Computed values

compound & system & functional & remark & adsorption energy before reaction (negative if bound) [eV] & energy change of reaction, separated reactants to products after desorption [eV] & E(adsorbed products) − E(separated reactants) [eV] & product desorption energy [eV] \\
\hline
dimer-reconstructed Si(100)-(2×1) surface with each dimer atom capped by one F & etch step (*Si)SiF3 + HF(g) → *SiH + SiF4(g) (HF breaking the last Si-Si back bond; once the site has reacted with 2 F2), surface area of 1.18 nm² per cell & ωB97M-V//r²SCAN+rVV10 with a CCSD(T) cluster correction & not checked against measurements & -0.25 & -1.60 & -1.96 & 0.36 \\